First-principles data

Q: What does PW91 give for trigonal ordered Ge0.75Si0.25 (No. 156)?
A: The cell volume per atom is 22.9 Å³/atom.

Q: What does DFT (PBE) give for tetragonal Hf2RuN3 (No. 139)?
A: The computed energy gap is 0.00 eV.

Task: estimate the DFT (PBE) result for orthorhombic ordered Sn0.25Ge0.25Si0.5O2 (No. 44) (at 15 GPa).
Answer: CBM effective mass 0.34 m_e

Q: What does DFT (PBEsol) give for rhombohedral ordered In0.4Ga0.2Al0.4P (No. 160)?
A: The mh* (harmonic average over directions) is 0.255 m_e, the Hill-averaged shear modulus GH is 39.95 GPa, the Young's modulus E in the Hill approximation is 102.2 GPa, the elastic tensor component C11 is 137.3 GPa and the elastic tensor component C12 is 50.01 GPa.

Q: What does MACE-MPA-0 (machine-learned potential) give for monoclinic Ti3IrSi4 (No. 6)?
A: The ΔHf is -0.63 eV atom⁻¹.

Q: What does r2SCAN meta-GGA give for tetragonal HfNb2N3 (No. 139) (+0.5% biaxial strain in the (110) plane)?
A: The cell volume per atom is 11.2 Å³/atom.

Q: What does DFT-LDA give for monoclinic SnPtS4 (No. 12) (+1.5% biaxial strain in the (001) plane)?
A: The CBM effective mass is 0.40 m_e.

Task: estimate the HSE06@PBE result for a sheet of HfZrSe4.
Answer: conduction band minimum below the vacuum level 4.71 eV

Task: estimate the HSE06 hybrid DFT result for a sheet of Mo2SeTe3 (+1% uniaxial strain along a shortest lattice vector) (remark: doubtful).
Answer: IP 5.49 eV

Task: estimate the DFT (PBE) result for cubic perovskite LaAlO3 (+2% uniaxial strain along [110]) (remark: doubtful).
Answer: mh* (harmonic average over directions) 0.933 m_e

Task: estimate the DFT (PBEsol) result for monoclinic PbGe5 (No. 4) (+2% biaxial strain in the (001) plane) (remark: doubtful).
Answer: strain energy 5.375 meV atom⁻¹

Task: estimate the optB88-vdW result for orthorhombic AlB7P8 (No. 44) (remark: doubtful: so small a gap may close between the k-points).
Answer: computed energy gap 0.03 eV

Q: What does DFT-LDA give for orthorhombic Cu2FeSnS4 (No. 42) (+3% biaxial strain in the (100) plane)?
A: The longest Cu–X distance (X = first-shell neighbor) is 2.278 Å and the strain perpendicular to the (100) plane is -2.918 %.

Task: estimate the PBE+D3(BJ) result for BaPb3 (R-3m) (-1% uniaxial strain along [0001]).
Answer: cell volume per atom 34.0 Å³/atom

Task: estimate the DFT (PBEsol) result for rhombohedral Co3Pd (No. 166) (-3% biaxial strain in the (0001) plane).
Answer: strain perpendicular to the (0001) plane 1.935 %

Task: estimate the PBE+D3 result for rock-salt CsI.
Answer: mh* (harmonic average over directions) 1.359 m_e

Q: What does DFT (PBEsol) give for rhombohedral ordered Al0.5In0.5GaS3 (No. 146) (+3.6% shear strain between [0001] and [1-100])?
A: The strain energy is 1.753 meV atom⁻¹ and the σ_shear is 0.825 GPa.

Task: estimate the MACE-MPA-0 (machine-learned potential) result for tetragonal HfAl (No. 123).
Answer: ΔE relative to the P-6m2 configuration -141.1 meV atom⁻¹

Task: estimate the MACE-MPA-0 (machine-learned potential) result for rhombohedral ordered Sc0.5Al0.5N (No. 166) (+3.6% biaxial strain in the (10-10) plane).
Answer: strain energy 33.30 meV atom⁻¹ and mean in-plane stress (negative in compression) 13.84 GPa

Q: What does DFT (PBE) give for Mg3Zn5O8 (P3m1)?
A: The CBM effective mass is 0.25 m_e.

Task: estimate the PBEsol+D3(BJ) result for 1T-SnSSe (-1% biaxial strain in the (0001) plane).
Answer: CBM effective mass 0.26 m_e

Q: What does GFN1-xTB (tight binding) give for hexagonal Ga3NO3 (No. 176) (-0.5% biaxial strain in the (0001) plane)?
A: The strain energy is 0.406 meV atom⁻¹ and the mean in-plane stress (negative in compression) is -0.948 GPa.

Task: estimate the DFT (PBE) result for rhombohedral NaNO3 (No. 155) (+4.5% shear strain between [1-100] and [0001]).
Answer: lowest zone-centre optic mode frequency (negative when imaginary) 45.04 cm^-1, mean clamped-ion dielectric constant 2.200 and orientationally averaged refractive index in the long-wavelength limit 1.483
In experiments on unstrained NaNO3 (nitratine, R-3c), the refractive index is 1.5 (at 589 nm, mean refractive index).

Q: What does DFT (PBEsol) give for monoclinic ordered Cd0.5Hg0.5S (No. 8)?
A: The cell volume per atom is 25.0 Å³/atom.